DFT results

crystal; system; method; total spin population on the B atoms [electrons]; total spin population on the Cu atoms [electrons]; total spin population on the N atoms [electrons]
cubic boron nitride; Cu incorporated on the B sublattice, charge 0, spin 1, about C2v symmetry; PBEsol on HSE06 geometries; 0.07; 0.68; 1.25